Within PBE0-D3(BJ)/SMD//B3LYP-D4 with no outer waters and a literature proton hydration energy, the aqueous equilibrium [Si(C6H4O2)2(OH)]⁻ + H2O ⇌ [Si(C6H4O2)2(OH)2]²⁻ + H⁺ (ligand, in any protonation state: catecholate) (remark: the same calculation in ωB97M-V/SMD missed its lab check; the method's mean absolute error on like measurements is 4.1 log units) is found to have a negative base-10 logarithm of the acid dissociation constant at 25 °C of 16.8. Within TASK, B2 MgAg (remark: not checked against measurements) is found to have a total Fermi surface area, summed over both spins of 32.5 Å⁻², an average Fermi velocity of 14.9 ×10⁵ m/s and an electronic density of states at the Fermi energy, N(EF) of 0.251 states/(eV atom). Within DFT (PBEsol), polar orthorhombic (Pca21) ZrO2 with Lu on 12.5% of the cation sites and Nb on 12.5% of the cation sites (no applied stress, one quasirandom Zr24Lu4Nb4O64 supercell, single-domain homogeneous reversal, Pbcm-mediated, O crossing from one side of the cation planes to the other) (remark: not checked against measurements) is found to have an activation barrier for ferroelectric switching of 126.4 meV per formula unit, a total energy change on polarization reversal with the dopant configuration frozen of 0.0 meV per formula unit and a ½ΔP on switching, c-axis component of 66.1 μC/cm². Within rev-vdW-DF2, the C2H4–ScSi(010) adsorption system (scandium/silicon surface termination, Miller indices in the c < a < b setting) (remark: this method missed its lab check on binding energies) is found to have a harmonic-oscillator adsorption free energy at 10 Pa, 200 °C of 0.21 eV, a harmonic-oscillator adsorption free energy at 10 Pa, 300 °C of 0.45 eV and a harmonic-oscillator adsorption free energy at 10 Pa, 400 °C of 0.68 eV. A surface Al atom (bonded to 4 O and F, and to N of the adsorbate; 1.7 Å below the adsorbate-free surface's top heavy atom) beside intact adsorbed aniline on amorphous Al2O3 with 7.2 F per nm² (coverage 0.90 per nm²) was studied in r2SCAN+rVV10 (remark: one small patch, and a learned potential made the glass; the surface is metastable, as it has a lower form; a bond of the surface opens), where its shortest Al–O bond equals 1.83 Å, its largest bonded Al–O distance equals 2.13 Å, its internuclear distance of the aluminum-fluorine bond equals 1.83 Å and its length of the Al-N bond to the adsorbed species equals 2.03 Å. Within r2SCAN ΔSCF, an O atom (neighbours Zn at 1.94 Å (which has 5 O), In at 2.00 Å (5 O), In at 2.08 Å (5 O); 3.76 Å from the defect) at interstitial H (charge -1; as H on metal; nearest metals In at 1.7 Å, Zn at 2.4 Å, Zn at 2.4 Å, Zn at 2.5 Å and In at 2.8 Å) in amorphous oxide with a metal composition of In:Ga:Zn = 3:1:2 (remark: not checked against measurements; a learned potential made the glass; usually not the lowest form at this charge; without the cell's charged background, about 0.2 eV higher per unit of positive charge) is found to have an O 1s core-level shift (CLS) from the mean O binding energy in the pristine film of -0.82 eV. An O atom (bonded to 3 In; 3.81 Å from the defect) at an O vacancy holding one H (charge +1; as H on metal; the missing O was bonded to 1 In, 1 Ga and 1 Zn; nearest metals Zn at 1.9 Å, In at 2.2 Å, Zn at 2.7 Å, Ga at 2.9 Å and In at 3.2 Å) in amorphous InGaZnO4 of low density (5.24 g/cm³) was studied in r2SCAN meta-GGA (remark: such values missed their lab check; a learned potential made the glass), where its ¹⁷O quadrupole coupling constant (C_Q) equals 4.61 MHz and its ηQ equals 0.66. Within DD-r2SCAN, interstitial N in beta-Si3N4 (P63/m) (net spin 1 μB at charge 0 and 0 μB at charge -1, in a metastable form at charge 0) (remark: such values missed their lab check) is found to have a lattice relaxation energy in charge state 0, starting from the relaxed structure of charge state -1 of 1.58 eV, a Huang–Rhys factor S for relaxation in charge state 0 from the geometry of charge state -1 of 32, a ħω_eff, charge state q = 0, along the 0/-1 configuration coordinate of 46 meV, a lattice relaxation energy in charge state -1, starting from the relaxed structure of charge state 0 of 1.70 eV, a Huang–Rhys factor S for relaxation in charge state -1 from the geometry of charge state 0 of 30 and a ħω_eff, charge state q = -1, along the 0/-1 configuration coordinate of 52 meV. The H interstitial at the (11-20) prismatic stacking fault in GaN (gallium nitride) (P63mc) (fault vector 1/2[1-101], defect charge q = +1) was studied in HSE06 on r2SCAN geometries (remark: not checked against measurements), where its segregation energy at the lowest-energy site in the fault (negative = bound) equals -1.063 eV. An O atom (neighbours Zn at 1.93 Å (which has 4 O), Zn at 1.97 Å (4 O), In at 2.09 Å (5 O); 2.53 Å from the defect) at interstitial H (charge 0; as H on metal; nearest metals Zn at 1.7 Å, In at 2.2 Å, Zn at 2.3 Å, In at 2.6 Å and Zn at 2.9 Å) in amorphous In-Zn oxide (In:Zn = 1:1) was studied in LAK on r2SCAN geometries (remark: a learned potential made the glass; the structure isn't a minimum in HSE06; this form is never the stable one in HSE06), where its ¹⁷O isotropic hyperfine coupling constant equals -22.0 MHz, its smallest-magnitude principal component of the oxygen-17 hyperfine interaction equals -3.4 MHz, its ¹⁷O hyperfine coupling Ayy (intermediate-magnitude principal value) equals -3.8 MHz and its ¹⁷O hyperfine principal value (largest in magnitude) equals -58.7 MHz. Randomly distributed substitutional Pt on Ni sites in NiSi (nickel monosilicide) (Pnma) (Ni-site fraction 24%, overall site fraction 12.0/100, no phonons, direction-averaged) was studied in r2SCAN + Kubo-Greenwood on PBEsol geometries (remark: not checked against measurements), where its residual resistivity ρ0 equals 22.7 micro-ohm cm and its residual electrical resistivity normalized by defect concentration equals 1.9 μΩ cm per % of sites. A Ru atom (bonded to 6 C, and to 2 Al and 2 Ru of the surface) of intact adsorbed (2,4-dimethylpentadienyl)(ethylcyclopentadienyl)ruthenium on bare (110) face of RuAl (surface coverage 1.00 nm⁻²) was studied in RPBE ΔSCF on r2SCAN+rVV10 geometries (remark: not checked against measurements; partly dissociated, with a bond stretched by over 18%; less sure for a transition metal in a compound), where its core-level Ru 3d5/2 binding-energy shift (relative to Ru bonded to 10 C in gaseous Ru(EtCp)(dmpd), after adding the adsorbate-free surface's work function) equals -1.35 eV.